Formula	Symmetry	Functional	Result
Ba2CrO3Cl	P4/nmm	r²SCAN+U	in-plane (ab) electron effective mass 0.50 m_e
Ir2ZnB	Cmcm	r2SCAN meta-GGA	absorptive part ε2 of the interband dielectric function averaged from 800 to 2500 nm 21